compound  space group  case  theory  remark  result
trigonal Ti3O  P-31c, trigonal  r2SCAN structure  hybrid DFT (HSE06)  -  specific Sharvin conductance, (0001) plane 0.203 ×10¹⁵ S/m²; specific Sharvin conductance, (10-10) plane 0.121 ×10¹⁵ S/m²; specific Sharvin conductance, (11-20) plane 0.123 ×10¹⁵ S/m²; specific Sharvin conductance, (10-11) plane 0.148 ×10¹⁵ S/m²
Pd3Te2  Cmcm  r2SCAN structure, axes a < c < b  LAK  -  specific Sharvin conductance, (111) plane 0.611 ×10¹⁵ S/m²
orthorhombic Sn2IrCa  Cmcm, orthorhombic  r2SCAN structure, axes a < c < b  LAK  -  specific Sharvin conductance, (001) plane 0.348 ×10¹⁵ S/m²; specific Sharvin conductance, (100) plane 0.437 ×10¹⁵ S/m²; specific Sharvin conductance, (010) plane 0.261 ×10¹⁵ S/m²; specific Sharvin conductance, (110) plane 0.417 ×10¹⁵ S/m²; specific Sharvin conductance, (101) plane 0.422 ×10¹⁵ S/m²; specific Sharvin conductance, (011) plane 0.332 ×10¹⁵ S/m²
tetragonal Ag4Lu  I4/m, tetragonal  r2SCAN structure  hybrid DFT (HSE06)  -  specific Sharvin conductance, (001) plane 0.473 ×10¹⁵ S/m²; specific Sharvin conductance, (100) plane 0.441 ×10¹⁵ S/m²; specific Sharvin conductance, (110) plane 0.462 ×10¹⁵ S/m²; specific Sharvin conductance, (101) plane 0.497 ×10¹⁵ S/m²; specific Sharvin conductance, (111) plane 0.507 ×10¹⁵ S/m²
Rh5Ge3  Pbam  r2SCAN structure, axes c < a < b  DFT (r2SCAN)  -  specific Sharvin conductance, (111) plane 0.412 ×10¹⁵ S/m²
tetragonal Ir4YB4  P4_2/n, tetragonal  r2SCAN structure  hybrid DFT (HSE06)  -  specific Sharvin conductance, (001) plane 0.364 ×10¹⁵ S/m²; specific Sharvin conductance, (100) plane 0.142 ×10¹⁵ S/m²; specific Sharvin conductance, (110) plane 0.146 ×10¹⁵ S/m²; specific Sharvin conductance, (101) plane 0.331 ×10¹⁵ S/m²; specific Sharvin conductance, (111) plane 0.306 ×10¹⁵ S/m²
hexagonal AlNiY  P-62m, hexagonal  r2SCAN structure  LAK  -  specific Sharvin conductance, (0001) plane 0.778 ×10¹⁵ S/m²; specific Sharvin conductance, (10-10) plane 0.444 ×10¹⁵ S/m²; specific Sharvin conductance, (11-20) plane 0.453 ×10¹⁵ S/m²; specific Sharvin conductance, (10-11) plane 0.740 ×10¹⁵ S/m²
CsCl-type TlY  Pm-3m, cubic  r2SCAN structure  DFT (r2SCAN)  -  specific Sharvin conductance, (001) plane 0.378 ×10¹⁵ S/m²; specific Sharvin conductance, (110) plane 0.400 ×10¹⁵ S/m²; specific Sharvin conductance, (111) plane 0.396 ×10¹⁵ S/m²
LaIr2Si2  P4/nmm  r2SCAN structure  hybrid DFT (HSE06)  -  specific Sharvin conductance, (001) plane 0.223 ×10¹⁵ S/m²; specific Sharvin conductance, (100) plane 0.568 ×10¹⁵ S/m²; specific Sharvin conductance, (110) plane 0.561 ×10¹⁵ S/m²; specific Sharvin conductance, (101) plane 0.546 ×10¹⁵ S/m²; specific Sharvin conductance, (111) plane 0.548 ×10¹⁵ S/m²
orthorhombic Cd2Sr  Imma, orthorhombic  r2SCAN structure, axes a < b < c  DFT (r2SCAN)  -  specific Sharvin conductance, (111) plane 0.373 ×10¹⁵ S/m²
Mg2Cu  Fddd  with a the shortest axis and c the longest  TASK  not checked against measurements  specific Sharvin conductance, (001) plane 0.403 ×10¹⁵ S/m²; specific Sharvin conductance, (100) plane 0.520 ×10¹⁵ S/m²; specific Sharvin conductance, (010) plane 0.462 ×10¹⁵ S/m²; specific Sharvin conductance, (110) plane 0.502 ×10¹⁵ S/m²; specific Sharvin conductance, (101) plane 0.514 ×10¹⁵ S/m²; specific Sharvin conductance, (011) plane 0.451 ×10¹⁵ S/m²
orthorhombic Cd3Lu  Cmcm, orthorhombic  r2SCAN structure, axes c < a < b  hybrid DFT (HSE06)  -  specific Sharvin conductance, (111) plane 0.529 ×10¹⁵ S/m²